Computed values

DFT (PBEsol) run on ScNi₂Si₂ [#139] (remark: not checked against measurements) finished: squared Drude plasma energy (along a) = 19.3 eV², squared Drude plasma energy (along c) = 38.0 eV²
r2SCAN+rVV10 run on orthorhombic Pca2₁ HfO₂, epitaxial constraint: polar phase (111), biaxial strain +3%, orientation chosen by lowest energy for this phase finished: mean Bader charge of Hf = 2.74 e, mean Bader charge of O = -1.37 e
B2GP-PLYP-D3(BJ)//ωB97X-D3(BJ) run on ion-pair production in the gas phase (e + HfF₂(OH)₂ → HfF₂(OH)⁺ + OH⁻ + e) (remark: not checked against measurements) finished: thermochemical threshold energy at 0 K = 11.48 eV
r2SCAN+rVV10 run on shorted metal-ferroelectric-metal structure of Pca2_1 Hf₀.₅Zr₀.₅O₂(111) with Ru(0001) as top and bottom electrodes, 6 cation planes thick, ordered alloy, hcp Ru strained to fit the film, abrupt single-domain model, polarization counted from cubic fluorite, with 1/2 O added and 1/2 H added for each outermost cation at its top interface, polarized away from the top interface, at the interface that the polarization points toward (remark: not checked against measurements) finished: areal density of contacts from the film's Hf to the electrode's Ru = 13.3 per nm², shortest length of contacts from the film's Hf to the electrode's Ru = 3.01 Å, mean length of contacts from the film's Hf to the electrode's Ru = 3.31 Å
DFT (PBEsol) run on Y-doped polar orthorhombic (Pca2_1) ZrO₂ with Y on 6.25% of cation sites, compensating vacancies on 1.56% and uncompensated vacancies on 3.12% of the O sites, fully relaxed, one Zr₃₀Y₂O₆₁ SQS, uniform switching through the tetragonal P4_2/nmc structure (remark: not checked against measurements) finished: switching barrier = 47.0 meV per formula unit, energy of the reversed state relative to the start, with the dopants left in place = 31.1 meV per formula unit, spontaneous polarization (half the charge switched along c) = 49.3 μC/cm²
HSE06 on r2SCAN+rVV10 geometries run on Sc,Nb-codoped polar orthorhombic Hf₀.₅Zr₀.₅O₂ (Pca2₁) with 12.5% Sc and 12.5% Nb on the cation sites, fully relaxed, one Hf₁₂Zr₁₂Sc₄Nb₄O₆₄ SQS, lowest unconstrained polarization switching pathway found for 32 f.u. (remark: not checked against measurements) finished: switching barrier = 41.1 meV per formula unit
HSE06-D3//r2SCAN+rVV10 run on CHF3 adsorbed on bare α-quartz SiO2(0001), closed by siloxane bridges, coverage 0.70 per nm², intact (remark: not checked against measurements) finished: adsorption energy (negative if bound) = -0.22 eV
r2SCAN+rVV10 run on β-Si₃N₄ (0001) with surface densities of 6.0 nm⁻² for NH₂ and 6.0 nm⁻² for NH, B atom (bonded to 3 C, and to N of the surface) of intact adsorbed BMe3, at a coverage of 0.67/nm² finished: shortest bond length B-C = 1.61 Å, longest bond length B-C = 1.63 Å, bond length B-N (to the surface) = 1.69 Å, height above the adsorbate-free surface's top heavy atom = 1.7 Å
r2SCAN+rVV10 run on vitreous AlN, reaction Al-N + NH3 → Al-NH2 + H-N of one molecule with one Al-N bond, at one 2.06 Å bond chosen for a low-lying TS, where the attacked Al has 5 N neighbors and the leaving N has 4 Al, at 99°, 116° and 137° to the bond (remark: barely checked against measurements; a learned potential made the glass; other bonds change too; probably about 0.2 eV too low, to judge by coupled cluster on molecules; the search is unsure in glasses with a metal) finished: transition-state energy (relative to the free gas and the empty glass) = 0.62 eV
r2SCAN+rVV10 run on M-phase (P21/c) Hf₀.₅Zr₀.₅O₂ (-111) film with 5 layers of metal ions and vacuum on both sides, Hf/Zr/Hf/Zr plane sequence, 2 substitutional NH on O sites per side per 44 Å² cell (remark: the same calculation in HSE06 missed its lab check; sensitive to the arrangement of H; the k-mesh can miss a band edge) finished: ionisation energy (from the bulk band edge, mean of both faces) = 6.10 eV
ωB97M-V//ωB97X-D3(BJ) run on gas-phase dissociation Al2Cl6⁻ (rearranged) → AlCl3⁻ + AlCl3 (remark: not checked against measurements) finished: dissociation energy at 0 K = 1.48 eV
PBEsol on rescaled r2SCAN geometries run on RuAl [#221], free-standing (111) slab, 0.78 nm thick,, 9 atomic planes, Al termination on each side, ordered Cl adsorption on the top surface at 6.5 atoms nm⁻² finished: density of states at the Fermi level (per atom of the conductor) = 0.558 states/(eV atom)